Computed values

1. Pd12Au3Zn [P4/mmm]: r²SCAN (remark: metallic, and in good metals electrons carry most of the heat) bulk modulus divided by modulus of rigidity 3.83, longitudinal wave velocity 4.24 km s⁻¹, vt 1.86 km s⁻¹, average speed of sound 2.10 km s⁻¹, Debye characteristic temperature 252 K, κL,min 0.72 W/(m K)